First-principles data

Within DFT-PBE, Sr₂Co₂O₅ (space group P4/mmm, #123) (↑↓↑↓ spin stacking of (100) planes) is found to have a net magnetic moment μ of 0.05 Bohr magnetons per atom. Within WC, Li2SO3 (space group Cc) is found to have an orientationally averaged effective hole mass (harmonic average) of 2.048 m_e. Y₂FeSi₂ (space group C2/m, #12) was studied in DFT-PBE, where its cell parameter a equals 10.53 Å, its unit-cell parameter b equals 4.135 Å, its unit cell dimension c equals 9.979 Å and its conventional-cell β equals 119.4 degrees. A 2D slab of MgZnPI (+3% in-plane uniaxial strain perpendicular to the shortest lattice vector) was studied in DFT (LDA), where its average nearest-neighbor distance equals 2.475 Å, its z_max − z_min of the atomic positions equals 4.028 Å, its minimum distance from I to its nearest neighbors equals 2.849 Å, its maximum first-shell bond length around iodine equals 2.863 Å and its in-plane transverse strain equals -1.058 %.